Within SevenNet-0 (machine-learned potential), the (11-20) surface plane of tantalum hemicarbide (R-3m) (7.7 Å film) is found to have a surface energy of 3.06 J/m². The (100) surface plane of silver diphosphide (P21/c) (11.3 Å film) was studied in DFT (PBEsol), where its calculated minimum direct energy gap equals 0.986 eV. ordered Hf0.25Zr0.75Se1.75S0.25 (C2) was studied in HSE06 hybrid DFT (remark: doubtful: it includes the strain energy of another functional's geometry), where its ΔE_mix vs. C222 HfZr3S8 and C222 HfZr3Se8 equals -7.530 meV atom⁻¹. Within DFT (PBE), the (11-20) surface plane of PbMgSeTe (R3m) (4.3 Å film) is found to have a calculated minimum direct energy gap of 2.174 eV. The (10-10) surface plane of ReHfSi (P-62m) (6.0 Å film) was studied in optB88-vdW, where its DOS within ~0.2 eV of E_F equals 0.630 states/eV per atom. Within MACE-MPA-0 (machine-learned potential), Mo2NbS6 (Cm) (remark: doubtful: it includes the strain energy of another functional's geometry) is found to have a ΔH_f of -0.89 eV per atom. Within DFT (PBE), a neutral Ta vacancy (next to 2 Ge, 3 Si and 6 Ta) in ordered Ta5Ge1.5Si1.5 (Fmm2) (32-atom cell) is found to have a DOS within ~0.4 eV of E_F of 0.370 states/eV per atom. Experimentally, In0.5Al0.5N (alloy, wurtzite, P63mc) has an optical gap of 2.56 eV (film, sputtered on sapphire, degenerate n-type 10^20-10^21 cm-3, Burstein-Moss shifted). The (010) surface plane of ordered In0.5Al0.5N (Pmc21) (5.8 Å film) was studied in HSE06@PBE, where its calculated band gap E_g equals 2.27 eV. Within DFT (PBEsol), the (10-10) surface plane of Sn3SeTe2 (P-3m1) (3.8 Å film) is found to have a mean nearest-neighbour distance of 2.844 Å, an extent of the slab's atomic coordinates along the surface normal of 2.178 Å and a shortest interatomic distance of 2.790 Å. Within MACE-MPA-0 (machine-learned potential), PtPd3Sc4Sb4 (P-43m) is found to have a Voigt–Reuss–Hill shear modulus of 39.47 GPa, an E_Hill of 104.6 GPa, a highest Γ-point phonon frequency of the simulation cell of 206.9 1/cm, a ΔE_mix vs. F-43m ScPdSb and F-43m ScPtSb of 0.802 meV atom⁻¹, a ν_VRH of 0.325 and a longitudinal acoustic velocity (polycrystalline average) of 4.481 km s⁻¹. Within DFT-LDA, the neutral O interstitial in PdPtSi2 (Pmn21) (32-atom cell) is found to have a DOS within ~0.4 eV of E_F of 0.248 states/eV per atom. Fe incorporated on the Cr sublattice in Cr2WP3 (P-6m2) (1 in 8) was studied in PET-OMat-S (machine-learned potential), where its ΔE_sub equals 0.51 eV. Within DFT (PBE), In5N4As (Imm2) is found to have a unit cell dimension a of 3.661 Å, a unit cell dimension b of 18.80 Å, a c lattice constant of 5.276 Å, a D_calc of 6.450 g/cm³, a mean nearest-neighbour distance of 2.237 Å and a shortest interatomic distance of 2.179 Å. The (0001) surface of Ti (P6/mmm) (10.4 Å film) was studied in DFT (PBEsol), where its DOS within ~0.2 eV of E_F equals 1.397 states/eV per atom. Within BLYP, the (100) surface plane of MoTi5N6 (C2/m) (4.5 Å film) is found to have a DOS within ~0.2 eV of E_F of 0.745 states/eV per atom. Within DFT (PBE), the (010) surface plane of ordered Sn0.5Si0.5O2 (Cmmm) (13.0 Å film) is found to have a mean nearest-neighbour distance of 1.863 Å, an extent of the slab's atomic coordinates along the surface normal of 12.23 Å and a shortest interatomic distance of 1.758 Å.